Simulation summary

DD-r²SCANH with spin-orbit coupling gives Hg₃ICl (I4mm, No. 107) a calculated band gap of 1.89 eV.